DFT results

Crystal, Case, Method, Remark, Shortest bond from adsorbate Co to surface Ti [angstrom]
CCTBA on a clean Ti(0001) surface, "molecular adsorbate, areal density 0.84 nm⁻²", rev-vdW-DF2, "the program warned about an electronic state; partly dissociated, with a bond stretched by over 18%; at best metastable, as a reacted form is lower in r2SCAN+rVV10", 2.48